Computed values

| Compound | Space group | Case | Theory | Specific surface energy [J m-2] |
|---|---|---|---|---|
| ScCr2Te4 | C2/m | (001) surface, 6.1 Å film | PBEsol+SOC | 0.78 |